Computed values

Formula; Space group; Case; Method; Remark; Result
hexagonal lanthana; P-3m1; Ni atom occupying a La lattice site, total spin moment of 1 μB in the -2 charge state and 0 μB in the -3 charge state; HISS; "it has rearranged away from the named sites; a lower electronic state was found; such values missed their lab check"; E_abs for electron photoemission to the conduction band from q = -3 (vertical) 1.86 eV
O interstitial adjacent to the Ga-terminated GaAs(001)/Al2O3 interface; -; 1.0 Å into the amorphous Al2O3 from interface 2, the lower cation-terminated (001) face of GaAs against Al2O3, bonded to 1 Al + 2 Ga at charge +2, bonded to 1 Al + 2 Ga at charge -2; r2SCAN meta-GGA; "one site in one model; one charge is only metastable; includes a wider rearrangement of the stack; the defect moves or rebonds away from this site; not converged with the cell's size; its depth differs with its charge; the same calculation in HSE06 missed its lab check"; thermodynamic charge transition level ε(+2/0) referenced to the GaAs valence band maximum -0.19 eV
polar orthorhombic (Pca21) ZrO2 with Ga on 12.5% of the cation sites and compensating vacancies on 3.12% of the O sites; -; (111) film at +2% biaxial strain, one quasi-random Zr28Ga4O62 cell; r²SCAN+rVV10; the polar phase is strongly distorted; d_mean(Ga), bond length 1.947 Å
β-Si3N4(0001) (NH2: 6.0 nm⁻², NH: 6.0 nm⁻²); -; band of the symmetric N-H stretch of weakly hydrogen-bonded NH2 bonded to Hf and Si (one mode per cell) at the reacting site before the step N-HfCl3* + N2H4 → N-HfCl2(NHNH2)* + HCl (earlier: HfCl4 binds at N-H and loses Cl as HCl), cell area 1.5 nm²; DFT (PBEsol); "not checked against measurements; rough, from few k-points"; IIR per cell (in-plane, x + y) 200 km/mol